PbCdNaSb (F-43m, #216) / PBEsol / Hill-averaged shear modulus G_H 3.39 GPa / modulus of elasticity (Hill average) 9.87 GPa / elastic constant C11 36.43 GPa / elastic constant C12 35.52 GPa / elastic constant C44 9.23 GPa / Poisson's ratio from the Hill-averaged bulk and shear moduli 0.454